{"compound": "ZnScAlSnN₄", "space_group": "Pm, #6", "method": "DFT-PBEsol", "remark": "doubtful", "mean high-frequency relative permittivity": 6.830, "long-wavelength refractive index n_∞ averaged over polarisation directions": 2.614}
{"compound": "ordered Cs₀.₇₅K₀.₂₅NaSe₀.₅Te₀.₅", "space_group": "I4mm, #107", "method": "DFT-PBEsol", "mean high-frequency relative permittivity": 4.344, "long-wavelength refractive index n_∞ averaged over polarisation directions": 2.084}
{"compound": "RbAgAu2Se2", "space_group": "C2/m", "method": "DFT-PBEsol", "mean high-frequency relative permittivity": 6.728, "long-wavelength refractive index n_∞ averaged over polarisation directions": 2.594}
{"compound": "PbSnO3", "space_group": "P4mm", "method": "DFT-PBEsol", "remark": "doubtful", "mean high-frequency relative permittivity": 5.923, "long-wavelength refractive index n_∞ averaged over polarisation directions": 2.434}